Calculated properties

formula  symmetry  case  theory  D(E) averaged from about 0.2 eV below to about 0.2 eV above E_F [states/eV per atom]  mean carrier speed at the Fermi energy [10⁵ m/s]
Bi2CdSn  Fm-3m  at 3 GPa  DFT-LDA  0.562  8.948